Calculated properties

- NaAsSeS (Pm): r²SCAN+rVV10 rigidity modulus 13 GPa, elastic modulus 35 GPa
- Zn2AsP (Pca21), temperature: 600, bands: hse06, carriers: electrons, doping: 19: strained cells' stresses (r²SCAN) longitudinal elastic stiffness given to AMSET 145 GPa
- intermetallic Cu2In3Al (R3m, No. 160): r2SCAN meta-GGA majority-minus-minority spin polarisation of the current 0.00 %, minimum plasma energy ħω_p over all directions 7.54 eV, maximum plasma frequency over all directions 7.89 eV, ρλ figure of merit 10.3 10⁻¹⁶ Ω m², ρ_0λ along the optimal transport axis 10.1 10⁻¹⁶ Ω m², (ρλ)_max (worst axis) 10.9 10⁻¹⁶ Ω m²
- Pr3YN4 (praseodymium yttrium nitride) (I-43m, No. 217): r2SCAN meta-GGA bulk modulus 147 GPa
- Ti5N2 (titanium nitride) (C2/c, No. 15), (31-1) surface: r2SCAN meta-GGA vacuum work function 3.0 eV
- CsLa(SeO3)I2 (P21/m): HSE06 hybrid DFT net magnetic moment μ 0.0 Bohr magnetons per atom
- Hf4CN3 (R-3m, No. 166), compare: mixture: PBEsol against the same mixture relaxed again PBEsol energy relative to the mixture of competing phases 14 meV per atom
- Bi2Se2O9 (P2_1/c, No. 14), temperature: 300: Boltzmann equation in PET-MAD, on a structure that the potential relaxed and DFT didn't MLIP-BTE average phonon linewidth normalized by frequency at room temperature 9.30 %